1. dissociative ionization of gaseous TaCl₄(NH₂) to TaCl₄⁺ + NH₂ + 2e⁻ by electron impact: r²SCAN-D4//ωB97X-D3(BJ) (remark: not checked against measurements) thermochemical threshold energy at 0 K 10.63 eV
2. NH₂⁻ formation via the gas-phase ion-pair process Ta(NH₂) + e → NH₂⁻ + Ta⁺ + e: PBE0-D3(BJ)//ωB97X-D3(BJ) (remark: not checked against measurements; an atom's spin-orbit lowering may be too small) thermochemical threshold energy at 0 K 10.84 eV
3. amorphous oxide of In and Zn in the atomic ratio 2:1, O atom (bonded to 2 In and 2 Zn at 2.05 to 2.26 Å), quenched structure 2, no defects: LAK on r²SCAN geometries (remark: such values missed their lab check; a learned potential made the glass) quadrupole coupling C_Q of ¹⁷O -2.75 MHz
4. titanium monosilicide in Pnma, exchange of a host Si atom with a neighboring Si vacancy, jump vector (0.5, 0, -0.21) in fractional coordinates, jump length 3.42 Å: PBEsol (remark: not checked against measurements) energy barrier 2.76 eV
5. alpha-gallium nitride, point defect Fe_Ga, charge state +1, 4 unpaired electrons, free-carrier scattering neglected, defect concentration 1 × 10²⁰ cm⁻³: PBEsol (partly with r²SCAN force constants) + T-matrix and Boltzmann transport (remark: the same calculation in r2SCAN missed its lab check on dopants that give free carriers; the defect's scattering is probably a little low; leaves out scattering by the defect's spin or reorientation; from a small supercell, whose images affect the defect strongly; sensitive to a small gap between the defect's levels) mean phonon-defect scattering rate (1 THz) 0.25 ns⁻¹, mean phonon-defect scattering rate (1.5 THz) 1.4 ns⁻¹, mean phonon-defect scattering rate (2 THz) 4.5 ns⁻¹, mean phonon-defect scattering rate (3 THz) 21 ns⁻¹, mean phonon-defect scattering rate (4 THz) 44 ns⁻¹, mean phonon-defect scattering rate (6 THz) 49 ns⁻¹
6. (111) surface of silicon with every outermost atom terminated by a single hydrogen atom, etch step (*Si)GeF3 + HCl(g) → *SiH + GeClF3(g) (HCl breaking the last Ge-Si back bond), simulation box with 1.15 nm² in-plane area: transition-state theory on rev-vdW-DF2//r²SCAN+rVV10 (remark: r2SCAN+rVV10 missed its lab check on barriers; a lower path may exist) log10 of the rate of crossing the barrier in s⁻¹ (from the gas at 1 Torr, per free site, 25 °C) -24.7, log10 of the rate of crossing the barrier in s⁻¹ (from the gas at 1 Torr, per free site, 250 °C) -13.0, log10 of the rate of crossing the barrier in s⁻¹ (from the gas at 1 Torr, per free site, 600 °C) -6.6, log10 of the rate constant of crossing the barrier in s⁻¹ (from the adsorbed state, 25 °C) -19.2, log10 of the rate constant of crossing the barrier in s⁻¹ (from the adsorbed state, 250 °C) -6.0
7. elementary step SiI₃N(C(CH₃)(NCH₃))(CH₃)* → SiI₃* + Me-amd* on the silicon-terminated (111) surface of NiSi₂, Me-amd: N,N'-dimethylacetamidinate: harmonic transition-state theory on rev-vdW-DF2 (remark: this method missed its lab check on barriers; a lower, chelated state may have been missed; only an estimate, as no saddle converged) log10 of the forward rate constant in s⁻¹ (200 °C) 13.0, log10 of the forward rate constant in s⁻¹ (300 °C) 13.1, log10 of the forward rate constant in s⁻¹ (400 °C) 13.1
8. single adatom of W on Ru(0001) with one quarter of its top-layer sites taken by In: PBEsol (remark: the added element's arrangement is assumed) distance to the nearest Ru atom (at its lowest site) 2.33 Å, height above the clean surface's outermost atom (at its lowest site) 1.01 Å, Bader charge (at its lowest site) 0.41 e, magnitude of its Hirshfeld spin moment (at its lowest site) 0.00 μB
9. bare (111) face of copper, reaction HfCp(NMe2)3 → Hf(C5H5)(NMe2)2* + NMe2* (HfCp(NMe2)3 = (cyclopentadienyl)tris(dimethylamido)hafnium) at a full inhibitor layer of 3-hexyne (bound by hexyne → C6H9* + ½ H2; 2.7 per nm²), less one molecule per cell,, 1.48 nm² of surface per supercell: optB88-vdW//r²SCAN+rVV10 (remark: not checked against measurements; the inhibitors move aside, over an unknown barrier) reaction energy (from the separated reactants to the adsorbed products) 0.74 eV
10. amorphous Si₃N₄ surface with 4.3 F/nm² and 4.3 NH/nm², etch step (*N)2SiF2 + FNO(g) → (*N)SiF3 + *N(NO) (FNO breaking the Si-N back bond; once the site has reacted with 1 HF), Si center, neighbors before reaction F (1.58 Å), F (1.58 Å), N (1.72 Å) and N (1.74 Å), scission of the 1.72 Å bond, 1.16 nm² cell: transition-state theory on rev-vdW-DF2//r²SCAN+rVV10 (remark: r2SCAN+rVV10 missed its lab check on barriers; a lower path may exist; its edge-sharing tetrahedra may be unusually reactive; one patch of a glass that a learned potential made; one site of one small amorphous model; the surface is metastable, as it has a lower form) log10 of the rate of crossing the barrier in s⁻¹ (from the gas at 1 Torr, per free site, 25 °C) -3.9, log10 of the rate of crossing the barrier in s⁻¹ (from the gas at 1 Torr, per free site, 250 °C) -1.7, log10 of the rate of crossing the barrier in s⁻¹ (from the gas at 1 Torr, per free site, 600 °C) -0.3, log10 of the rate constant of crossing the barrier in s⁻¹ (from the adsorbed state, 25 °C) 0.3, log10 of the rate constant of crossing the barrier in s⁻¹ (from the adsorbed state, 250 °C) 5.0, log10 of the rate constant of crossing the barrier in s⁻¹ (from the adsorbed state, 600 °C) 7.5
11. Al(hfac)I2 adsorbed on Al-terminated θ-CuAl2(001), hfac: hexafluoroacetylacetonate: detailed balance with unit sticking on optB88-vdW//rev-vdW-DF2 (remark: the same calculation in rev-vdW-DF2 missed its lab check on binding energies; an adsorbate has partly split; some starts fell apart, so it may be short-lived) log10 of the desorption rate constant in s⁻¹ (200 °C) -15.2, log10 of the desorption rate constant in s⁻¹ (300 °C) -9.3, log10 of the desorption rate constant in s⁻¹ (400 °C) -5.1
12. an O vacancy near the interface of HfO2/SiO2 on Si(110), 1.0 Å into the amorphous SiO2 from interface 2, the first interface of SiO2 with HfO2, at a site bonded to 2 Hf + 1 Si, Fermi level at the VBM of Si, against O2 molecules: r²SCAN (remark: one site in one model; not checked against measurements) formation energy (charge +1) 6.05 eV, formation energy (charge 0) 5.50 eV